First-principles data

At the DFT-HSE06 level, a Ti-on-W substitution in 2H-WTe2 (dopant: Ti, 5.56%) (remark: doubtful) shows a net spin moment of the cell of 2 μB.
At the HISS level, Ti2HgBr4(010) surface in #12 (thickness t = 3.4 Å) shows an ionization energy of 4.5 eV.
According to HSE12s, TiNi4P2 in #136 has a density of states within about 0.4 eV of the Fermi level of 0.525 states/eV per atom.
At the PET-MAD-S 1.6 (machine-learned potential) level, an Au-on-Pd substitution in Sc4PdNi3 in #166 (site fraction 1/4) shows a substitution energy of 0.1 eV.
According to HISS, the (11-20) surface of CuO2Br in R-3m (7.9 Å film) has a calculated band gap of 0.0 eV.
At the HSE06+D3(BJ) level, N substituting for S (site 2 of 2) in TaW3S2Se6 in P3m1 (1 in 6) (remark: doubtful: it includes the strain energy of another functional's geometry) shows a substitution energy of 2.4 eV.
At the r²SCAN-L level, PdNiCuIn2 in #156 shows a density of states within about 0.4 eV of the Fermi level of 0.506 states/eV per atom.
According to SevenNet-l3i5 (machine-learned potential), the neutral Mg vacancy (next to 1 S and 3 Te) in Mg2Zn2S3Te in #156 (32-atom supercell, elemental reference states) has a formation energy of 2.2 eV.